Computed values

When In4TeSe2S [P3m1] is calculated with PBE+D3(BJ), the volume is 30.1 Å^3/atom.

We ran MACE-MPA-0 (machine-learned potential) on Ag3Ni [P4/mmm] and found that its volume is 16.2 Å^3/atom.